At the optB88-vdW//rev-vdW-DF2 level, V5Si3 [I4/mcm] shows a ΔHf of -0.5 eV per atom. Experimentally, it has a formation enthalpy of -395 kJ/mol.
According to HISS, Sn on In's site next to a vacancy of O in InGaZnO4 [P2/m] (with its cations ordered, on the In site with 6 O neighbours at a mean 2.19 Å and the O site with 3 In + 1 Zn neighbours at a mean 2.12 Å, net spin 1 μB at charge +2 and 0 μB at charge +1) (remark: one charge is never the lowest (negative U); the pair isn't bound at some charges; such barriers missed their lab check, and real ones can be far lower) has a classical e⁻ capture barrier (CCD curve crossing, q_initial = +2) of 0.05 eV, a Marcus-theory energy barrier to electron capture, initial charge +2 of 0.02 eV, a classical hole capture barrier at charge +1 from the configuration coordinate diagram of 0.44 eV and a Marcus barrier for hole capture in charge state +1 of 0.46 eV.
According to r2SCAN ΔSCF on r2SCAN+rVV10 geometries, a surface Ru atom (bonded to 2 H and 9 Ru; level with the adsorbate-free surface's top heavy atom; one of 3 alike) beside reacted SiMe3(NEt2) (turned into C7H20NSi (with H from the slab, with no bond to the surface)) on H/Ru(0001) (1 ML, fcc hollow) (coverage 0.99 per nm²) (remark: its lab check passed, but had no case like this; other products may be lower) has a Ru 3d5/2 core-level binding energy relative to EF (calibrated against one experimental peak) of 279.72 eV, a Ru 3d5/2 chemical shift referenced to the substrate's own Ru 3d5/2 line of -0.28 eV, an initial-state component of the Ru 3d5/2 binding energy shift with respect to the substrate line of -0.22 eV and a Ru 3d5/2 core-level shift from the substrate line (final-state part only) of -0.06 eV.
At the LC-ωPBE-D3(BJ)/SMD//B3LYP-D4 level, the aqueous cleavage of the Si-O bond of Si(OH)2F-OSi(OH)3 (a cluster model of SiO2) by water (helped by HF) (3 further explicit waters, etchant at 1 mol/L, associative path) (remark: this method missed its lab check; in ωB97M-V/SMD it lies below a neighboring minimum, so is no barrier from that side) shows a first transition-state free energy referenced to the reactants at infinite separation (silicon–oxygen bond formation, 25 °C) of 48.6 kJ/mol.